Crystal & Case & Functional & Remark & C_Q(¹⁷O) [MHz] \\
\hline
amorphous InGaZnO4 (cooled at 3 K/ps) & O atom (bonded to 1 In, 1 Ga and 2 Zn; 2.96 Å from the defect) at an O vacancy holding two H (charge 0; as two H on metals; the missing O was bonded to 2 In, 1 Ga and 1 Zn; nearest metals Ga at 1.7 Å, Zn at 2.0 Å, In at 2.2 Å, In at 2.6 Å and Zn at 3.3 Å) & LAK on r2SCAN geometries & such values missed their lab check; a learned potential made the glass & -3.68 \\